compound  space group  system  theory  surface energy [J/m²]
IrZrHf  Fmmm, No. 69  (331) face  r²SCAN  2.1